Relaxed structures from a DFT study of Pd on Ge's site at the perfect screw dislocation in Ge (Fd-3m)

They can include metastable forms and reference structures, such as a clean host or a free molecule. Learned potentials proposed many of the starting structures, and made any amorphous part.

The defect in the dipole's cell (Ge575Pd, charge -1, net moment 1 μB), relaxed in r2SCAN:
576
Lattice="21.2816 -19.7002 2.0054 20.7081 19.7002 -2.014 0 0 16.0607" pbc="T T T"
Ge 30.176 10.256 -1.016
Ge 27.841 9.486 -0.792
Ge 13.869 6.909 -0.652
Ge 13.87 9.368 -0.717
Ge 25.522 6.221 -0.593
Ge 16.189 10.211 -0.582
Ge 23.179 10.283 -0.576
Ge 25.489 13.589 -0.615
Ge 18.558 6.14 -0.486
Ge 20.873 6.983 -0.481
Ge 20.859 9.443 -0.527
Ge 16.183 12.672 -0.548
Ge 23.168 12.745 -0.521
Ge 18.5 13.511 -0.475
Ge 18.594 3.682 -0.336
Ge 18.473 15.97 -0.34
Ge 20.781 16.822 -0.318
Ge 20.714 19.278 -0.061
Ge 16.454 0.383 -0.021
Ge 23.36 0.443 -0.014
Ge 40.806 0.405 -0.002
Ge 14.196 -0.471 0.058
Ge 5.837 0.472 0.085
Ge 30.1 0.591 0.147
Ge 21.091 -2.864 0.29
Ge 25.771 -3.636 0.448
Ge 14.12 -2.934 0.38
Ge 5.714 2.922 0.376
Ge 36.067 3.626 0.381
Ge 33.753 2.757 0.493
Ge 28.077 -2.755 0.612
Ge 8.047 3.673 0.635
Ge 11.829 -6.291 0.745
Ge 11.84 -3.872 0.669
Ge 8.046 6.153 0.741
Ge 30.442 -6.933 0.915
Ge 31.363 6.984 0.857
Ge 31.367 9.441 0.939
Ge 30.455 -9.411 0.975
Ge 10.357 9.429 1.023
Ge 9.475 -6.984 1.076
Ge 10.36 6.959 1.1
Ge 32.765 -6.148 1.239
Ge 29.007 3.886 1.248
Ge 29.014 6.296 1.183
Ge 12.694 10.204 1.242
Ge 32.751 -3.667 1.345
Ge 26.68 10.286 1.272
Ge 26.676 12.755 1.339
Ge 7.065 -2.774 1.436
Ge 12.756 2.802 1.412
Ge 15.053 6.11 1.404
Ge 24.365 7.003 1.447
Ge 17.363 9.405 1.443
Ge 24.354 9.464 1.415
Ge 15.007 13.49 1.447
Ge 26.714 2.998 1.515
Ge 22.047 6.166 1.533
Ge 17.374 6.945 1.494
Ge 19.681 10.245 1.481
Ge 19.668 12.704 1.526
Ge 21.983 13.545 1.512
Ge 4.75 -3.642 1.557
Ge 35.09 -2.93 1.589
Ge 15.075 3.648 1.557
Ge 10.758 -0.565 1.679
Ge 19.771 2.859 1.706
Ge 22.079 3.707 1.679
Ge 21.949 16.003 1.658
Ge 34.96 -0.481 1.869
Ge 17.552 -0.449 2.046
Ge 2.288 0.439 1.985
Ge 12.974 0.373 1.971
Ge 19.855 0.405 1.996
Ge 37.284 0.377 1.977
Ge 26.82 0.598 1.967
Ge 6.976 -0.34 2.115
Ge 24.54 -0.349 2.065
Ge 20.037 -16.839 2.268
Ge 22.343 -15.983 2.294
Ge 22.285 -3.669 2.334
Ge 17.602 -2.906 2.289
Ge 37.247 2.826 2.341
Ge 22.32 -13.524 2.434
Ge 15.294 -3.75 2.389
Ge 24.607 -2.811 2.412
Ge 4.543 3.742 2.389
Ge 17.656 -12.76 2.471
Ge 24.635 -12.681 2.516
Ge 17.652 -10.297 2.528
Ge 19.971 -9.45 2.49
Ge 19.97 -6.986 2.45
Ge 15.306 -6.206 2.526
Ge 22.288 -6.135 2.47
Ge 15.335 -13.604 2.557
Ge 24.635 -10.219 2.556
Ge 26.957 -6.91 2.649
Ge 10.628 -2.892 2.616
Ge 32.532 3.62 2.623
Ge 12.991 -9.489 2.729
Ge 26.951 -9.371 2.703
Ge 12.993 -7.04 2.74
Ge 29.964 0.519 2.725
Ge 29.246 -3.544 2.809
Ge 9.202 3.009 2.768
Ge 32.539 6.093 2.781
Ge 29.271 -6.058 2.86
Ge 30.176 10.263 3.006
Ge 9.105 0.598 3.051
Ge 30.19 2.919 3.136
Ge 33.972 -7.041 3.242
Ge 8.3 -6.131 3.157
Ge 11.55 6.119 3.178
Ge 8.316 -3.656 3.28
Ge 11.554 3.647 3.321
Ge 27.85 7.01 3.261
Ge 13.863 9.403 3.302
Ge 27.846 9.472 3.258
Ge 31.597 -2.867 3.377
Ge 13.874 6.937 3.368
Ge 16.189 10.219 3.434
Ge 23.175 10.273 3.438
Ge 25.484 13.575 3.387
Ge 18.55 6.132 3.526
Ge 25.531 6.183 3.453
Ge 20.867 6.975 3.53
Ge 20.855 9.435 3.486
Ge 16.177 12.678 3.465
Ge 23.166 12.735 3.49
Ge 18.494 13.519 3.541
Ge 36.272 -3.751 3.589
Ge 3.545 -2.838 3.627
Ge 16.268 2.82 3.624
Ge 25.563 3.72 3.57
Ge 38.581 -2.909 3.689
Ge 23.25 2.887 3.708
Ge 18.582 3.672 3.672
Ge 18.467 15.979 3.678
Ge 20.774 16.827 3.701
Pd 27.993 -0.403 3.843
Ge 38.522 -0.451 3.927
Ge 3.379 -0.393 3.981
Ge 21.026 -0.42 4.028
Ge 16.316 0.374 3.997
Ge 23.315 0.432 4.011
Ge 33.904 0.368 3.996
Ge 40.827 0.401 3.983
Ge 20.692 19.281 3.98
Ge 13.996 -0.486 4.106
Ge 5.638 0.459 4.066
Ge 23.519 -16.807 4.274
Ge 18.855 -16.028 4.309
Ge 18.772 -3.729 4.313
Ge 21.079 -2.876 4.298
Ge 31.644 -0.527 4.267
Ge 18.792 -6.188 4.449
Ge 14.116 -2.936 4.394
Ge 5.712 2.923 4.393
Ge 36.054 3.643 4.411
Ge 18.83 -13.567 4.457
Ge 25.807 -13.501 4.526
Ge 21.147 -12.72 4.452
Ge 21.141 -10.259 4.5
Ge 23.46 -9.414 4.548
Ge 16.477 -7.029 4.521
Ge 23.459 -6.951 4.505
Ge 25.809 -3.636 4.486
Ge 33.734 2.798 4.546
Ge 14.159 -12.794 4.614
Ge 16.477 -9.49 4.552
Ge 25.778 -6.105 4.616
Ge 11.782 -3.687 4.646
Ge 28.128 -12.684 4.705
Ge 14.162 -10.336 4.685
Ge 28.128 -10.226 4.724
Ge 11.782 -6.166 4.747
Ge 7.992 3.86 4.691
Ge 28.09 -2.676 4.77
Ge 8.002 6.28 4.773
Ge 30.456 -6.973 4.914
Ge 31.347 6.927 4.859
Ge 31.351 9.399 4.947
Ge 30.456 -9.437 4.979
Ge 10.362 9.433 5.041
Ge 9.468 -6.97 5.104
Ge 10.357 6.971 5.109
Ge 32.812 -6.286 5.237
Ge 29.035 6.095 5.204
Ge 32.818 -3.864 5.306
Ge 29.037 3.598 5.273
Ge 12.693 10.214 5.288
Ge 26.661 10.309 5.285
Ge 7.075 -2.817 5.418
Ge 15.051 6.094 5.416
Ge 24.347 9.464 5.43
Ge 26.658 12.766 5.358
Ge 12.766 2.763 5.458
Ge 26.734 2.758 5.537
Ge 22.037 6.167 5.548
Ge 17.372 6.939 5.509
Ge 24.354 7.002 5.459
Ge 17.362 9.402 5.456
Ge 19.682 10.243 5.493
Ge 19.672 12.705 5.536
Ge 15.011 13.489 5.471
Ge 21.99 13.549 5.523
Ge 4.756 -3.663 5.558
Ge 35.098 -2.937 5.599
Ge 15.083 3.626 5.575
Ge 9.074 0.551 5.693
Ge 19.758 2.858 5.717
Ge 22.066 3.708 5.686
Ge 21.96 16.01 5.668
Ge 26.799 0.245 5.828
Ge 35.15 -0.474 5.904
Ge 17.544 -0.455 6.009
Ge 6.857 -0.388 5.979
Ge 19.831 0.402 5.978
Ge 37.417 0.375 5.992
Ge 24.459 -0.42 6.062
Ge 12.857 0.328 6.134
Ge 2.285 0.436 6.051
Ge 20.04 -16.844 6.276
Ge 22.347 -15.995 6.304
Ge 22.234 -3.709 6.346
Ge 17.59 -2.911 6.294
Ge 37.266 2.819 6.345
Ge 22.323 -13.536 6.447
Ge 15.285 -3.76 6.407
Ge 24.537 -2.866 6.401
Ge 4.539 3.739 6.402
Ge 17.652 -12.758 6.49
Ge 24.638 -12.694 6.531
Ge 17.646 -10.299 6.545
Ge 19.963 -9.459 6.507
Ge 19.953 -7.003 6.469
Ge 15.299 -6.22 6.533
Ge 22.265 -6.163 6.485
Ge 15.333 -13.597 6.586
Ge 24.63 -10.236 6.57
Ge 9.203 2.875 6.636
Ge 12.973 -9.505 6.712
Ge 26.955 -9.426 6.713
Ge 12.977 -7.042 6.703
Ge 26.951 -6.964 6.659
Ge 32.494 3.626 6.685
Ge 29.281 -3.73 6.756
Ge 10.629 -3.019 6.779
Ge 32.517 6.101 6.81
Ge 29.281 -6.179 6.88
Ge 31.684 -0.623 6.927
Ge 30.171 10.24 7.011
Ge 10.728 -0.61 7.067
Ge 8.279 -6.129 7.182
Ge 31.617 -3.035 7.242
Ge 11.529 6.112 7.188
Ge 27.838 6.998 7.213
Ge 27.839 9.456 7.234
Ge 33.973 -7.03 7.303
Ge 8.277 -3.659 7.329
Ge 30.179 2.851 7.33
Ge 11.514 3.637 7.306
Ge 13.871 9.365 7.312
Ge 25.534 6.141 7.432
Ge 13.869 6.906 7.378
Ge 16.188 10.209 7.449
Ge 25.487 13.59 7.414
Ge 25.559 3.662 7.545
Ge 18.555 6.14 7.543
Ge 20.87 6.983 7.547
Ge 20.857 9.443 7.503
Ge 23.176 10.283 7.452
Ge 16.184 12.671 7.48
Ge 23.166 12.746 7.509
Ge 36.275 -3.753 7.599
Ge 3.566 -2.841 7.631
Ge 18.5 13.511 7.555
Ge 38.579 -2.908 7.714
Ge 16.284 2.828 7.651
Ge 23.233 2.874 7.71
Ge 18.589 3.681 7.691
Ge 18.475 15.97 7.689
Ge 20.781 16.824 7.711
Ge 33.821 0.315 7.862
Ge 38.523 -0.454 7.986
Ge 3.519 -0.392 8.002
Ge 20.96 -0.429 8.036
Ge 27.809 -0.429 8.025
Ge 16.452 0.381 8.005
Ge 23.251 0.422 8
Ge 40.807 0.405 8.022
Ge 20.715 19.28 7.965
Ge 14.193 -0.472 8.086
Ge 5.838 0.471 8.115
Ge 23.512 -16.806 8.299
Ge 18.864 -16.024 8.32
Ge 18.751 -3.73 8.329
Ge 21.055 -2.883 8.31
Ge 30.025 0.532 8.292
Ge 14.117 -2.937 8.41
Ge 5.714 2.92 8.406
Ge 36.063 3.621 8.415
Ge 18.835 -13.566 8.469
Ge 21.149 -12.723 8.463
Ge 21.14 -10.265 8.512
Ge 16.462 -7.032 8.539
Ge 23.448 -6.966 8.516
Ge 18.776 -6.19 8.464
Ge 25.751 -3.671 8.468
Ge 33.748 2.753 8.531
Ge 25.808 -13.503 8.551
Ge 14.141 -12.78 8.634
Ge 16.468 -9.492 8.568
Ge 23.457 -9.424 8.561
Ge 25.768 -6.131 8.619
Ge 28.079 -2.839 8.644
Ge 14.142 -10.311 8.7
Ge 11.837 -3.877 8.699
Ge 8.048 3.67 8.666
Ge 28.122 -12.669 8.774
Ge 28.126 -10.217 8.774
Ge 11.825 -6.299 8.775
Ge 8.047 6.149 8.775
Ge 30.468 -6.998 8.944
Ge 31.347 6.964 8.889
Ge 30.467 -9.456 9.01
Ge 31.356 9.425 8.969
Ge 9.472 -6.996 9.105
Ge 10.363 6.948 9.138
Ge 10.362 9.413 9.066
Ge 28.994 6.263 9.217
Ge 32.78 -6.176 9.267
Ge 28.982 3.841 9.282
Ge 12.698 10.193 9.276
Ge 26.679 10.282 9.292
Ge 32.781 -3.697 9.359
Ge 12.756 2.803 9.445
Ge 15.052 6.11 9.436
Ge 24.355 9.454 9.431
Ge 26.675 12.752 9.363
Ge 7.065 -2.775 9.466
Ge 17.373 6.945 9.525
Ge 24.367 6.987 9.453
Ge 17.361 9.405 9.474
Ge 19.679 10.246 9.511
Ge 15.012 13.485 9.479
Ge 21.98 13.549 9.541
Ge 4.749 -3.641 9.587
Ge 35.109 -2.937 9.616
Ge 26.705 2.897 9.589
Ge 15.075 3.648 9.589
Ge 22.045 6.163 9.56
Ge 19.666 12.705 9.557
Ge 10.76 -0.566 9.71
Ge 19.763 2.855 9.735
Ge 22.072 3.703 9.702
Ge 21.948 16.006 9.688
Ge 34.987 -0.485 9.885
Ge 26.629 0.436 9.948
Ge 2.289 0.44 10.013
Ge 12.977 0.373 10.004
Ge 19.828 0.401 10.033
Ge 37.304 0.375 10
Ge 17.532 -0.453 10.082
Ge 24.37 -0.405 10.054
Ge 6.975 -0.34 10.146
Ge 20.036 -16.84 10.296
Ge 22.342 -15.984 10.324
Ge 17.593 -2.911 10.322
Ge 15.286 -3.755 10.422
Ge 22.235 -3.701 10.354
Ge 24.542 -2.851 10.405
Ge 37.254 2.824 10.37
Ge 4.543 3.742 10.42
Ge 22.318 -13.526 10.465
Ge 17.651 -12.767 10.502
Ge 24.633 -12.686 10.547
Ge 19.963 -9.462 10.519
Ge 19.953 -7.002 10.48
Ge 22.267 -6.159 10.496
Ge 15.33 -13.61 10.588
Ge 17.644 -10.305 10.558
Ge 24.633 -10.226 10.586
Ge 15.298 -6.213 10.558
Ge 10.629 -2.893 10.646
Ge 26.95 -9.382 10.733
Ge 26.955 -6.925 10.675
Ge 32.544 3.639 10.665
Ge 12.982 -9.499 10.759
Ge 12.987 -7.048 10.77
Ge 29.308 -3.663 10.768
Ge 9.203 3.007 10.8
Ge 32.543 6.109 10.816
Ge 29.295 -6.134 10.877
Ge 30.095 0.584 10.93
Ge 30.175 10.266 11.034
Ge 9.106 0.597 11.082
Ge 8.3 -6.134 11.184
Ge 30.193 2.997 11.204
Ge 11.55 6.117 11.217
Ge 33.981 -7.053 11.274
Ge 8.317 -3.658 11.309
Ge 27.842 7.024 11.284
Ge 13.864 9.402 11.339
Ge 27.844 9.482 11.282
Ge 31.629 -2.907 11.384
Ge 11.555 3.645 11.357
Ge 13.874 6.936 11.402
Ge 25.485 13.576 11.413
Ge 25.523 6.198 11.468
Ge 20.856 9.435 11.514
Ge 16.19 10.218 11.467
Ge 23.175 10.275 11.455
Ge 16.177 12.678 11.501
Ge 23.166 12.736 11.513
Ge 36.28 -3.756 11.62
Ge 25.54 3.741 11.587
Ge 18.55 6.132 11.556
Ge 20.868 6.975 11.558
Ge 18.494 13.519 11.574
Ge 38.588 -2.91 11.721
Ge 3.544 -2.836 11.657
Ge 16.269 2.82 11.656
Ge 23.237 2.891 11.735
Ge 18.583 3.671 11.704
Ge 18.466 15.979 11.712
Ge 20.774 16.827 11.734
Ge 27.974 -0.344 11.894
Ge 38.536 -0.451 11.954
Ge 3.378 -0.392 12.011
Ge 16.317 0.375 12.04
Ge 23.284 0.438 12.043
Ge 33.976 0.374 12.015
Ge 40.837 0.403 12.012
Ge 20.691 19.282 12.014
Ge 13.996 -0.486 12.143
Ge 21.004 -0.42 12.068
Ge 5.637 0.46 12.097
Ge 23.52 -16.807 12.304
Ge 18.86 -16.027 12.34
Ge 18.768 -3.729 12.347
Ge 21.074 -2.876 12.33
Ge 31.766 -0.579 12.282
Ge 14.117 -2.935 12.428
Ge 5.712 2.924 12.424
Ge 36.069 3.647 12.442
Ge 18.832 -13.566 12.487
Ge 21.148 -12.719 12.483
Ge 21.141 -10.257 12.53
Ge 23.455 -6.951 12.53
Ge 18.791 -6.187 12.48
Ge 25.747 -3.636 12.482
Ge 25.807 -13.501 12.557
Ge 14.163 -12.787 12.645
Ge 16.478 -9.487 12.582
Ge 23.46 -9.414 12.577
Ge 16.476 -7.027 12.552
Ge 25.776 -6.105 12.635
Ge 28.065 -2.773 12.611
Ge 33.751 2.803 12.575
Ge 28.128 -12.684 12.737
Ge 14.164 -10.331 12.717
Ge 11.783 -3.685 12.678
Ge 7.992 3.862 12.722
Ge 28.129 -10.227 12.757
Ge 11.783 -6.165 12.778
Ge 8.002 6.282 12.804
Ge 31.359 6.957 12.893
Ge 30.457 -9.442 13.017
Ge 30.463 -6.98 12.955
Ge 31.359 9.422 12.978
Ge 9.468 -6.968 13.133
Ge 10.354 6.978 13.145
Ge 10.359 9.443 13.08
Ge 29.039 6.166 13.238
Ge 32.821 -6.295 13.268
Ge 32.827 -3.875 13.343
Ge 29.041 3.695 13.321
Ge 12.691 10.219 13.323
Ge 26.661 10.317 13.312
Ge 7.076 -2.816 13.446
Ge 15.053 6.094 13.448
Ge 26.659 12.772 13.386
Ge 12.768 2.762 13.492
Ge 17.374 6.939 13.541
Ge 24.348 7.025 13.477
Ge 17.364 9.402 13.488
Ge 24.343 9.48 13.451
Ge 19.685 10.243 13.524
Ge 15.009 13.492 13.505
Ge 4.757 -3.663 13.587
Ge 35.107 -2.937 13.628
Ge 26.714 2.931 13.595
Ge 15.085 3.627 13.608
Ge 22.039 6.172 13.577
Ge 19.673 12.704 13.567
Ge 21.992 13.546 13.552
Ge 9.073 0.552 13.724
Ge 19.762 2.86 13.75
Ge 22.068 3.712 13.72
Ge 21.961 16.008 13.698
Ge 35.189 -0.472 13.936
Ge 26.837 0.487 13.907
Ge 6.856 -0.388 14.009
Ge 19.848 0.406 14.031
Ge 37.445 0.378 14.024
Ge 17.557 -0.451 14.053
Ge 24.524 -0.377 14.051
Ge 2.285 0.437 14.083
Ge 12.857 0.329 14.169
Ge 20.045 -16.842 14.307
Ge 22.351 -15.992 14.335
Ge 17.6 -2.906 14.331
Ge 15.292 -3.754 14.441
Ge 22.26 -3.679 14.374
Ge 24.572 -2.824 14.436
Ge 37.277 2.822 14.377
Ge 4.54 3.743 14.433
Ge 22.327 -13.531 14.478
Ge 17.659 -12.751 14.52
Ge 19.971 -9.448 14.538
Ge 19.966 -6.987 14.499
Ge 22.283 -6.14 14.514
Ge 15.341 -13.591 14.615
Ge 24.642 -12.687 14.562
Ge 17.654 -10.29 14.575
Ge 24.634 -10.227 14.601
Ge 15.306 -6.212 14.565
Ge 12.981 -9.491 14.743
Ge 26.959 -9.408 14.741
Ge 12.983 -7.031 14.734
Ge 26.951 -6.94 14.685
Ge 9.203 2.876 14.666
Ge 32.515 3.652 14.704
Ge 29.259 -3.637 14.76
Ge 10.629 -3.018 14.81
Ge 32.533 6.123 14.838
Ge 29.271 -6.113 14.883
Ge 31.732 -0.608 14.894
Ge 10.727 -0.609 15.099
Ge 8.28 -6.125 15.211
Ge 11.53 6.113 15.218
Ge 33.967 -7.023 15.345
Ge 31.618 -3.008 15.259
Ge 30.198 2.915 15.336
Ge 11.514 3.639 15.336
Ge 27.841 7.038 15.254
Ge 8.278 -3.656 15.359
Ge 36.268 -3.751 15.638
Ge 25.535 3.777 15.585
Ge 38.575 -2.907 15.749
Ge 3.567 -2.842 15.662
Ge 16.288 2.829 15.682
Ge 23.246 2.896 15.745
Ge 33.845 0.323 15.88
Ge 38.522 -0.454 16.029
Ge 3.518 -0.392 16.034
Ge 27.862 -0.328 16.042
Ge 21.037 -0.409 16.076
Ge 23.514 -16.804 16.331
Ge 18.872 -16.018 16.351
Ge 18.778 -3.714 16.362
Ge 18.841 -13.56 16.499
Ge 21.155 -12.715 16.494
Ge 21.147 -10.255 16.543
Ge 23.462 -6.947 16.548
Ge 18.792 -6.175 16.496
Ge 25.81 -13.498 16.582
Ge 16.479 -9.48 16.598
Ge 23.464 -9.409 16.592
Ge 16.475 -7.02 16.569
Ge 14.154 -12.765 16.662
Ge 14.152 -10.297 16.729
Ge 25.78 -6.103 16.651
Ge 28.123 -12.659 16.803
Ge 28.125 -10.204 16.802
